[HSE06] W2O3IBr3 (Cm) (remark: doubtful: it includes the strain energy of another functional's geometry): enthalpy of mixing ΔH_mix from the C2/m end members W₂O₃I₄ and W₂O₃Br₄ = -11.00 meV/atom
[LDA] W₂O₃I₂Br₂ (P1, triclinic) (remark: doubtful: it includes the strain energy of another functional's geometry): enthalpy of mixing ΔH_mix from the C2/m end members W₂O₃I₄ and W₂O₃Br₄ = -1.378 meV/atom